Task: estimate the r2SCAN result for a neutral vacant O site in delafossite CuO2Y [R-3m, #166] (O-rich regime).
Answer: unrelaxed formation energy 6.02 eV and change of net moment 0.0 μB

Q: What does HSE06 give for an AsO5Sb(011) slab [P212121, #19] (top layer O, then O, As and O, from the bulk band edges)?
A: The electron affinity is 5.81 eV.

Q: What does r2SCAN give for the (11-1) surface of Fe6Ga5 [C2/m] (ending in Fe over half a plane of Ga and Fe)?
A: The work function is 4.17 eV.

Task: estimate the HSE06 result for a randomly mixed alloy of ZnSn(As0.104P0.896)2 [I-42d, #122].
Answer: gaps to the conduction edge at other points (zone-boundary point k = (0.5, 0.5, 0)) 1.84 eV and gaps to the conduction edge at other points (near k = (0.07, 0, 1)) 1.92 eV

Q: What does r2SCAN give for an Al2NNb3(111) slab [P4132, #213] (top layer Nb2N (out of Nb3N), then Al)?
A: The work function is 3.78 eV.

Q: What does RPA+ on HSE06's orbitals give for In-vacancy-assisted migration of In-site Ti in bixbyite In2O3 (2- charge state) (remark: The lowest form's or the saddle's largest moves, in the smaller cell and then in HSE06, add up to over 0.8 Å, so HSE06's value is less sure; r2SCAN's value in the smaller cell, where this and the later corrections are taken, differs from the larger cell's by 0.25 eV; this method missed its lab check)?
A: The migration barrier (in all three dimensions) is 2.68 eV.

Task: estimate the r2SCAN result for the (103) surface of BaRh2B2 [I4/mmm] (ending in Rh over B).
Answer: outer atoms move out from slab middle (Rh) -0.26 Å

Q: What does r²SCAN+U give for a Ba2CrO4(011) slab [P21/c, #14] (top layer O, then O and Ba)?
A: The filled surface states above valence top is 0.65 eV, the empty surface states below conduction bottom is 0.34 eV and the tensile surface stress averaged over directions is 0.3 N/m.

Task: estimate the r²SCAN with HSE06 band edges result for Sc vacancy in SrSc2O4 [Pnma] (site 4c at 0.07 0.25 0.39, in the growth that favours it most) (remark: further charges may be stable).
Answer: formation energy with Fermi level in mid gap 1.23 eV

Q: What does r²SCAN+rVV10 with HSE06 band edges give for N on Te's site in MgBe2Te3 [Cc] (site 4a at 0.36 0.4 0.1)?
A: The transition level above valence band (0/-1) is 0.09 eV and the transition level below conduction band (0/-1) is 2.67 eV.

Q: What does r2SCAN give for a self-trapped hole in beta-Y2Si2O7 [C2/m]?
A: The trapping energy is 0.96 eV, the level above valence band is 2.56 eV and the distortion energy is 1.60 eV.

Q: What does r2SCAN give for the (111) surface of YNiC2 [Amm2] (ending in C over C and Y)?
A: The work function is 3.34 eV.